DFT results

rhombohedral ordered YSc0.5In0.5N2 in R-3m, 2/2 superlattice by DFT-LDA => E_f -1.61 eV atom⁻¹
monoclinic ZrWSn2Se4S4 in P2, 2/2 superlattice by PET-OMat-S (machine-learned potential) => E_f -0.60 eV atom⁻¹
Li2F in P-3m1 by SevenNet-0 (machine-learned potential) => E_f -1.82 eV atom⁻¹
trigonal ordered Hf1.5Zr1.5O in P312, 2/2 superlattice by GGA-PBE (remark: doubtful: it includes the strain energy of another functional's geometry) => E_f -1.38 eV atom⁻¹
monoclinic GeZrO4 in Pc by GGA-PBE => E_f -2.49 eV atom⁻¹
antifluorite Na2O by MACE-MPA-0 (machine-learned potential) => E_f -1.30 eV atom⁻¹; vs observed: formation enthalpy -418 kJ/mol (C1 (antifluorite), 298 K)
VGeSe4 in P-3m1, 1 + 1 superlattice by PBE+D3(BJ) => E_f -0.40 eV atom⁻¹
CdCl2, freestanding sheet by DFT-LDA => E_f -1.22 eV atom⁻¹